Calculated properties

Crystal  Case  Method  Remark  Oxygen-17 quadrupolar coupling C_Q [MHz]
amorphous InGaZnO4 (a-InGaZnO4)  O atom (bonded to 1 In, 2 Ga and 1 Zn at 1.86 to 2.37 Å), defect-free, quenched sample 4  HSE06 on r2SCAN geometries  such values missed their lab check; a learned potential made the glass; the sign means little, as η is near 1  3.10